Computed values

Formula, Space group, System, Theory, net Bader charge of one oxygen atom located 1.8 Å from the centre of the defect [e], Mean Bader charge per atom for 2 O atoms lying 1.9 Å from the defect center [e], net Bader charge of one oxygen atom located 2.0 Å from the centre of the defect [e], net Bader charge of one oxygen atom located 2.1 Å from the centre of the defect [e], net Bader charge of one gallium atom located 3.2 Å from the centre of the defect [e], Mean Bader charge per atom for 2 Zn atoms lying 3.2 Å from the defect center [e]
InGaZnO4, P2/m, "Rh on Ga's site, Ga and Zn ordered in rows, charge +2", DFT-r2SCAN, -0.95, -1.02, -1.13, -1.17, 1.91, 1.32